DFT results

We ran transition-state theory on HSE06-D3(BJ)//r²SCAN+rVV10 on the reaction SiCl4 → SiCl3* + Cl* on unpassivated, adsorbate-free p(2x2) Si0.5Ge0.5(100) with buckled surface dimers (supercell area 1.22 nm², p_gas = 10 Pa) (remark: r2SCAN+rVV10 missed its lab check on sticking probabilities; a lower path may exist; one random arrangement of the alloy; the saddle covers only part of the step) and found that its Arrhenius activation energy at 250 °C, relative to the adsorbed state is 0.43 eV.
When the reaction O-H* + HfCp(OMe)3 → O-Hf(OMe)3* + CpH (HfCp(OMe)3 = (cyclopentadienyl)trimethoxohafnium) at a full inhibitor layer of acetic acid (bound by AcOH + OH* → C2H3O2* + H2O; 6.7 per nm²), less one molecule per cell, on amorphous HfO2 surface bearing 6.7 OH groups per nm² (A = 1.19 nm² per cell) is calculated with r²SCAN+rVV10 (remark: a surface atom is drawn up, over an unknown barrier; an unconfirmed saddle; one patch of a glass that a learned potential made), the d(H–C) of the reacting pair at the TS is 1.24 Å, the d(Hf–O) of the reacting pair at the TS is 2.07 Å, the d(O–H) of the reacting pair at the TS is 1.44 Å, the reacting Hf-C distance at the transition state, shortest of 5 is 2.79 Å and the TS Hf–C distance (reacting, longest of 5) is 3.47 Å.
We ran transition-state theory on r²SCAN+rVV10 on the reaction Ru(tmm)(CO)3 → C7H5O3Ru* + H* (by C-H scission; Ru(tmm)(CO)3 = tricarbonyl(trimethylenemethane)ruthenium) at a full inhibitor layer of acetic acid (bound by AcOH → C2H3O* + O* + ½ H2; 3.9 per nm²), less one molecule per cell, on bare Mo(110) (1.54 nm² cell, gas at 10 Pa) (remark: not checked against measurements; assumes that the H is carried off; no path to this product was searched; with estimated vibrations) and found that its log10 of the net rate per site in s⁻¹ at 150 °C, ignoring competing reactions is -3.6, its log10 of the net rate per site in s⁻¹ at 250 °C, ignoring competing reactions is -3.5 and its log10 of the net rate per site in s⁻¹ at 350 °C, ignoring competing reactions is -3.4.
When (benzene)(1,3-cyclohexadiene)ruthenium adsorbed on bare Cu(111) (0.88 nm² cell, gas at 10 Pa) is calculated with transition-state theory on optB88-vdW//r²SCAN+rVV10 (remark: not checked against measurements), the log10 θeq of the intact molecule at 250 °C, neglecting reactions is -6.0.
We ran transition-state theory on ωB97M-V//r²SCAN+rVV10 on the reaction O-H* + Ru(dmpd)2 → O-Ru(dmpd)* + Hdmpd (Ru(dmpd)2 = bis(2,4-dimethylpentadienyl)ruthenium) on amorphous Al2O3 surface bearing 7.2 OH groups per nm² (supercell area 2.22 nm², p_gas = 10 Pa) (remark: r2SCAN+rVV10 missed its lab check on sticking probabilities; a lower path may exist; one patch of a glass that a learned potential made; the saddle may be that of another motion; the slab has a lower form) and found that its log10 of the net rate per site in s⁻¹ at 150 °C, ignoring competing reactions is -4.3, its log10 of the net rate per site in s⁻¹ at 250 °C, ignoring competing reactions is -3.7, its log10 of the net rate per site in s⁻¹ at 350 °C, ignoring competing reactions is -3.4 and its log10 of the net rate per site in s⁻¹ at 450 °C, ignoring competing reactions is -3.2.
We ran transition-state theory on optB88-vdW//r²SCAN+rVV10 on the reaction RuO4 → RuO3* + O* at a full inhibitor layer of butyltrihydroxysilane (bound by Si(nBu)(OH)3 → SiC4H11O3* + ½ H2; 5.1 per nm²) on clean ruthenium (0001) surface (supercell area 1.57 nm², p_gas = 10 Pa) (remark: not checked against measurements; from a constrained structure, not a true saddle; other bonds change too; with estimated vibrations) and found that its log kb (base 10, backward reaction, s⁻¹) at 250 °C is 1.1.
We ran r²SCAN+rVV10 on tetrakis(dimethylamido)hafnium adsorbed on a full inhibitor layer of 1-hexene (bound by BuCHCH2 → C6H11* + ½ H2; 3.4 per nm²), less one molecule per cell, on bare W(110) (1.48 nm² cell) and found that its nearest-neighbor distance from the molecule's H to surface W is 2.58 Å, its vertical position of the precursor's Hf atom relative to the topmost non-hydrogen atom of the unperturbed layer, positive above is 0.8 Å and its Bader charge of the adsorbate is -0.02 e.
When MoO2Cl2 adsorbed on a full inhibitor layer of pyridine (bound by pyridine → C5H4N* + H*; 2.0 per nm²) on native oxide of molybdenum, modeled as amorphous MoO3 with 4.1 OH per nm² (supercell area 1.46 nm², p_gas = 10 Pa) is calculated with transition-state theory on r²SCAN+rVV10 (remark: not checked against measurements; a structure isn't fully relaxed; its electronic state is in doubt; one patch of a glass that a learned potential made; with estimated vibrations), the log10 θeq of the intact molecule at 400 °C, neglecting reactions is -0.8.
We ran transition-state theory on rev-vdW-DF2//r²SCAN+rVV10 on the reaction N-H* + Ru(dmbd)(CO)3 → N-Ru(CO)3(dmbd·H)* (Ru(dmbd)(CO)3 = tricarbonyl(2,3-dimethylbutadiene)ruthenium) on amorphous Si2N2O with 1.7 NH2, 3.4 OH and 3.4 NH per nm² (1.18 nm² cell, gas at 10 Pa) (remark: this method missed its lab check on sticking probabilities; a lower path may exist; its edge-sharing tetrahedra may be unusually reactive; one patch of a glass that a learned potential made; the product can fall back, so it assumes a further step that takes 1 s; the slab has a lower form; with estimated vibrations) and found that its log10 of the net rate per site in s⁻¹ at 150 °C, ignoring competing reactions is -23.9, its log10 of the net rate per site in s⁻¹ at 250 °C, ignoring competing reactions is -22.1, its log10 of the net rate per site in s⁻¹ at 350 °C, ignoring competing reactions is -20.9 and its log10 of the net rate per site in s⁻¹ at 450 °C, ignoring competing reactions is -20.0.
When HfCl4 adsorbed on a full inhibitor layer of trimethoxy(propyl)silane (bound by Si(nPr)(OMe)3 + H* → SiC5H13O2* + CH4O; 2.0 per nm²) on amorphous TiO2 surface bearing 4.1 OH groups per nm² (A = 1.46 nm² per cell) is calculated with transition-state theory on ωB97M-V//r²SCAN+rVV10 (remark: not checked against measurements; it binds more strongly between the inhibitors; one patch of a glass that a learned potential made; with estimated vibrations), the log10 k_des (k_des in s⁻¹) for desorption of the intact molecule at 150 °C is -2.0, the log10 k_des (k_des in s⁻¹) for desorption of the intact molecule at 250 °C is 1.8 and the log10 k_des (k_des in s⁻¹) for desorption of the intact molecule at 350 °C is 4.4.
When the reaction O-H* + Co(iPr-amd)2 → O-Co(iPr-amd)* + HiPr-amd (Co(iPr-amd)2 = bis(N,N'-diisopropylacetamidinato)cobalt) at a full inhibitor layer of (dimethylamino)trimethylsilane (bound by SiMe3(NMe2) + H* → SiC3H9* + C2H7N; 0.7 per nm²) on methylated amorphous SiO2 (a model of SiOCH), with 2.8 Si-CH3 and 1.4 OH per nm² (1.45 nm² cell, gas at 10 Pa) is calculated with transition-state theory on ωB97M-V//r²SCAN+rVV10 (remark: not checked against measurements; its electronic state is in doubt; one patch of a glass that a learned potential made; the slab may have a lower form; with estimated vibrations), the activation energy from the local Arrhenius slope for gaseous product desorption at 250 °C is 0.77 eV and the log10 of the desorption rate constant of the gaseous product in s⁻¹ at 250 °C is 12.1.
When (tert-butyl)phosphine adsorbed on H-passivated Ge(100)-2×1 with each dimer atom bonded to one H (supercell area 1.28 nm², p_gas = 10 Pa) is calculated with transition-state theory on rev-vdW-DF2//r²SCAN+rVV10 (remark: not checked against measurements), the log10 θeq of the intact molecule at 250 °C, neglecting reactions is -9.8.
We ran optB88-vdW//r²SCAN+rVV10 on the reaction Ru(tmm)(CO)3 → C7H5O3Ru* + H* (by C-H scission; Ru(tmm)(CO)3 = tricarbonyl(trimethylenemethane)ruthenium) at a full inhibitor layer of butanal (bound by butanal → C4H7O* + ½ H2; 6.1 per nm²) on clean cobalt (0001) surface (A = 1.47 nm² per cell) (remark: not checked against measurements; a structure isn't fully relaxed; from a constrained structure, not a true saddle; the inhibitors move aside, over an unknown barrier) and found that its ETS − E(separated reactants) is 4.35 eV, its ETS − EIS, with the adsorbed state as initial state (IS) is 4.85 eV and its transition-state destabilization by the inhibitor (positive if raised), inhibited minus uninhibited surface at their respective best sites is 6.31 eV.
We ran transition-state theory on optB88-vdW//r²SCAN+rVV10 on H2 adsorbed on β-Si3N4(0001) with 6.0 OH and 6.0 NH per nm², carrying the product of O-H* + Ru(PhEt)(Et-chd) → O-Ru(PhEt)(Et-chd·H)* (1.50 nm² cell) (remark: not checked against measurements; the slab has a lower form) and found that its Ea(molecular desorption, 250 °C) in the Arrhenius rate law is 0.04 eV, its log10 k_des (k_des in s⁻¹) for desorption of the intact molecule at 150 °C is 12.3, its log10 k_des (k_des in s⁻¹) for desorption of the intact molecule at 250 °C is 12.4, its log10 k_des (k_des in s⁻¹) for desorption of the intact molecule at 350 °C is 12.4 and its log10 k_des (k_des in s⁻¹) for desorption of the intact molecule at 450 °C is 12.5.
When MoF6 adsorbed on clean rhodium (111) surface (supercell area 0.99 nm², p_gas = 10 Pa) is calculated with transition-state theory on rev-vdW-DF2//r²SCAN+rVV10 (remark: this method missed its lab check on desorption; its electronic state is in doubt; r2SCAN+rVV10's magnetism here may be an artefact), the log10 θeq of the intact molecule at 250 °C, neglecting reactions is -3.7.
We ran r²SCAN+rVV10 on the reaction O-H* + Hf(NMe2)4 → O-Hf(NMe2)3* + HNMe2 (Hf(NMe2)4 = tetrakis(dimethylamido)hafnium) at a full inhibitor layer of butanethiol (bound by BuSH + OH* → C4H9S* + H2O; 5.8 per nm²), less one molecule per cell, on hydroxylated hexagonal La2O3(0001) slab with a surface OH concentration of 10.0 nm⁻² (A = 1.20 nm² per cell) (remark: not checked against measurements; from a constrained structure, not a true saddle; the slab has a lower form; the surface has many forms, and lower ones may exist) and found that its ETS − E(separated reactants) is 4.25 eV, its ETS − EIS, with the adsorbed state as initial state (IS) is 4.99 eV and its transition-state destabilization by the inhibitor (positive if raised), inhibited minus uninhibited surface at their respective best sites is 5.98 eV.